Compound, Case, Functional, Result
NbF5 + CH3SH → Nb(CH3S)F4 + HF protolysis transition state in the gas phase, singlet PES, ωB97X-D3(BJ), length of the Nb-F bond being cleaved 2.17 Å; Mayer bond order of the breaking Nb–F bond 0.41; length of the H-S bond being cleaved 1.65 Å; Mayer bond order of the breaking H–S bond 0.46; distance between the Nb and S atoms of the bond being made 2.53 Å; Mayer bond order between the bond-forming Nb and S atoms 0.80
the transition state of the gas-phase protolysis NbF3I2 + HI → NbF2I3 + HF, singlet path, ωB97X-D3(BJ), length of the Nb-F bond being cleaved 2.06 Å; Mayer bond order of the breaking Nb–F bond 0.54; length of the H-I bond being cleaved 1.79 Å; Mayer bond order of the breaking H–I bond 0.62; distance between the Nb and I atoms of the bond being made 2.96 Å; Mayer bond order between the bond-forming Nb and I atoms 0.60
TS of the ligand exchange NbH2F3(g) + SiH4(g) → NbH3F2(g) + SiH3F(g), singlet PES, ωB97X-D3(BJ), length of the Nb-F bond being cleaved 2.17 Å; Mayer bond order of the breaking Nb–F bond 0.30; length of the Si-H bond being cleaved 1.93 Å; Mayer bond order of the breaking Si–H bond 0.23; distance between the Nb and H atoms of the bond being made 1.77 Å; Mayer bond order between the bond-forming Nb and H atoms 0.71